Simulation summary

At the r2SCAN+rVV10 level, the (001) surface of Li4Ru6Ga2Al5 (I4/mmm) shows a surface energy of 0.55 J/m2.

At the r²SCAN level, the (10-15) surface of Zr4PbO2 (P6_3/mmc) shows a surface energy of 1.26 J/m2.